First-principles data

monoclinic Ga2Al3P2As3 [Cm, monoclinic]; PBE+D3 (remark: doubtful: it includes the strain energy of another functional's geometry); formation energy per atom: -0.46 eV atom⁻¹
hexagonal Pd2Ge [P-62m, hexagonal]; PBEsol; formation energy per atom: -0.58 eV atom⁻¹
orthorhombic TiCu2 [Cmcm, orthorhombic]; PBEsol; formation energy per atom: -0.11 eV atom⁻¹
Ga2TeSe [P-3m1]; PET-OMAD-S+D3(BJ) (machine-learned potential); formation energy per atom: -0.36 eV atom⁻¹
monoclinic Sc3Ga2Al3N8 [Pm, monoclinic]; LDA (remark: doubtful: it includes the strain energy of another functional's geometry); formation energy per atom: -1.57 eV atom⁻¹
trigonal Pt2STeSe2 [P3m1, trigonal]; PBE+D3(BJ); formation energy per atom: -0.36 eV atom⁻¹
orthorhombic TiSi (titanium monosilicide) [Cmmm, orthorhombic]; MACE-MPA-0 (machine-learned potential); formation energy per atom: -0.54 eV atom⁻¹; vs measured: TiSi (Pnma): formation enthalpy -39.2 kcal/mol, or -0.85 eV/atom (298 K)
Fe3Co3PdPt2Ni3 [Pm]; r²SCAN (remark: doubtful: it includes the strain energy of another functional's geometry); formation energy per atom: -0.08 eV atom⁻¹